Within r2SCAN meta-GGA, NaY2ScS4 (space group C2/m, monoclinic) (+3% uniaxial strain along [010]) (remark: doubtful: the average over energy may be far from the value at the Fermi level itself, and can even change the other way) is found to have a density of electronic states g(E) within roughly 0.2 eV on either side of the Fermi level of 0.344 states/eV per atom.
Within GFN1-xTB (tight binding), PbSi7 (space group R3m, rhombohedral) is found to have a density of electronic states g(E) within roughly 0.2 eV on either side of the Fermi level of 0.227 states/eV per atom.